Calculations on the Au-In compound AuIn in Pm-3m with MACE-MPA-0 (machine-learned potential) yield a volume of 21.2 Å³ per atom. Calculations on ordered FrBa$_{0.5}$Sr$_{0.5}$F$_3$ in Fm-3m with r2SCAN (remark: doubtful) yield a hole mass (harmonic mean over directions) of 1.529 m_e. Calculations on the Nb-Fe compound Nb$_2$Fe in P-3m1 with MS2 yield a density of states within about 0.2 eV of the Fermi level of 0.488 states/eV per atom. Calculations on Cd3Zn2Se2Te3 in R3m (-1.5% biaxial strain in the (0001) plane) with PET-OMat-S (machine-learned potential) (remark: without LO-TO splitting) yield a top optical phonon of 208 cm⁻¹. In the lab, unstrained HfSiO4 (hafnon, I41/amd) shows a density of 6.97 g/cm³ (calculated from X-ray cell, synthetic). In the lab, unstrained HfSiO4 (zircon, I41/amd) shows a = 6.569, c = 5.967 Å. With HSE06, we obtain for hafnon (HfSiO$_4$) (+1.5% strain applied along the [001] axis) a lattice constant a of 6.561 Å, a lattice constant c of 6.049 Å, a density of 6.902 g/cm³, a mean distance to the nearest neighbour of 1.708 Å, a shortest distance from Si to its first shell of neighbours of 1.626 Å and a longest distance from Si to its first shell of neighbours of 1.626 Å. Calculations on ScAlRh2 in Fm-3m with r2SCAN yield an energy of formation of -1.17 eV per atom. With PET-OMAD-S (machine-learned potential), we obtain for Ag$_3$PSe$_4$ in P-43m a lowest optical phonon at the zone centre (negative if imaginary) of 28.57 cm⁻¹. With MACE-MPA-0 (machine-learned potential), we obtain for Ca$_2$PtGaO$_6$ (calcium platinum gallium oxide) in R-3 (at 4 gigapascals) a lowest optical phonon at the zone centre (negative if imaginary) of -61.80 cm⁻¹. Calculations on the Zr-Ti-Ag-In compound ZrTi$_2$AgIn$_2$ in I4/mmm with PBEsol yield an elastic constant C33 of 155.9 GPa, an elastic constant C44 of 81.95 GPa, a Poisson's ratio (Hill average) of 0.305, a longitudinal speed of sound in a polycrystal of 4.806 km/s, a transverse speed of sound in a polycrystal of 2.547 km/s and an elastic Debye temperature of 319.4 K. Calculations on Ge$_3$Si$_2$C in P3m1 (biaxially strained by +1.6% in the (11-20) plane) with GFN1-xTB (tight binding) yield a density of states within about 0.2 eV of the Fermi level of 0.141 states/eV per atom, an energy relative to the unstrained cell of 2.391 meV/atom and a mean in-plane stress, positive in tension of 1.102 GPa. With PBEsol, we obtain for InGa$_6$P$_5$As$_2$ in R3m (-1.5% strain applied along the [11-20] axis) an energy relative to the unstrained cell of 1.857 meV/atom and a uniaxial stress, positive in tension of -1.857 GPa. With LDA, we obtain for the Zr-Ni-Al compound Zr$_2$NiAl in Pmm2 a calculated band gap of 0.00 eV.